Computed values

| Formula | System | Method | Remark | log10 r (r in s⁻¹ per free site) from the gas phase at 1 Torr, 25 °C | log10 r (r in s⁻¹ per free site) from the gas phase at 1 Torr, 250 °C | log10 r (r in s⁻¹ per free site) from the gas phase at 1 Torr, 600 °C | Common logarithm of the elementary-step rate constant in s⁻¹ at 25 °C, referenced to the adsorbed state | Common logarithm of the elementary-step rate constant in s⁻¹ at 250 °C, referenced to the adsorbed state |
|---|---|---|---|---|---|---|---|---|
| H-terminated Si(100)-(2×1), one H per dimer atom | etch step (*Si)2(*SiH)SiF + H2O(g) → (*Si)2SiF(OH) + *SiH2 (H2O breaking the Si-Si dimer bond), periodic surface cell, 1.18 nm² in area | transition-state theory on r2SCAN+rVV10 | this method missed its lab check on barriers | -11.5 | -5.6 | -2.3 | -6.0 | 1.5 |